Task: estimate the PET-OMat-S (machine-learned potential) result for Fe4Co8InGa3 (space group #221).
Answer: ΔH_f -0.14 eV per atom